Task: estimate the HSE06 result for CaSc2Au3 (P4/mmm) (on the lattice of CaY2Au3).
Answer: electronic density of states near the Fermi level (within about 0.2 eV) 0.604 states/eV per atom